Simulation summary

Q: What does r2SCAN+rVV10 give for LaY5As6 (space group C2/m)?
A: The bulk modulus is 81 GPa.

Task: estimate the r2SCAN meta-GGA result for Mg3Pt4Ge4 (space group Immm).
Answer: plasma frequency 4.84 eV, rms Fermi velocity 7.16 ×10⁵ m/s, resistivity times mean free path 16.4 ×10⁻¹⁶ Ω m², lowest plasma frequency 4.24 eV, highest plasma frequency 5.44 eV and resistivity times mean free path along best axis 14.7 ×10⁻¹⁶ Ω m²

Q: What does HSE06 hybrid DFT give for In3SeF7 (space group P3m1)?
A: The theoretical band gap is 3.9 eV.

Q: What does r2SCAN meta-GGA give for VW2B4 (space group Immm)?
A: The states at the Fermi level is 0.31 per eV per atom.

Q: What does r2SCAN meta-GGA give for Li5Sn2 (space group R-3m)?
A: The nearest neighbours (Li–Sn) is 2.76 Å and the nearest neighbours (Li–Li) is 2.78 Å.

Q: What does HSE06 hybrid DFT give for Y2MgSn2 (space group Immm)?
A: The theoretical band gap is 0.0 eV.

Task: estimate the r2SCAN meta-GGA result for In4Ga (space group P4/nbm).
Answer: permittivity at 633 nm (ε1) -34 and permittivity at 633 nm (ε2) 23

Q: What does r2SCAN meta-GGA give for MnCo3P4 (space group Pm)?
A: The shear modulus is 135 GPa, the Young's modulus is 328 GPa, the Poisson ratio is 0.22, the density is 6.51 g/cm³, the hydrostatic bulk modulus is 192 GPa and the universal anisotropy index is 0.10.

Task: estimate the r2SCAN meta-GGA result for K4Eu2UGe4O16 (space group P-1).
Answer: formation energy -2.4 eV per atom

Q: What does r2SCAN meta-GGA give for Ba3In2F12 (space group P4/mbm)?
A: The mean Bader basin volume (Ba) is 23.0 Å³, the mean Bader basin volume (In) is 10.7 Å³ and the mean Bader basin volume (F) is 13.7 Å³.

Task: estimate the r2SCAN meta-GGA result for KYHP3O10 (space group P-1).
Answer: nearest neighbours (H–O) 1.02 Å, nearest neighbours (P–O) 1.49 Å, nearest neighbours (Y–O) 2.29 Å and nearest neighbours (K–O) 2.69 Å

Q: What does r2SCAN+U+rVV10 give for Tl2HgMnCl6 (space group C2/m)?
A: The field gradient Vzz (Tl) is -3.46 ×10²¹ V/m², the field gradient's asymmetry (Tl) is 0.12, the field gradient Vzz (Mn) is 0.96 ×10²¹ V/m², the field gradient's asymmetry (Mn) is 0.58, the quadrupole coupling size (Mn) is 7.68 MHz and the highest NQR line (Mn) is 2.18 MHz.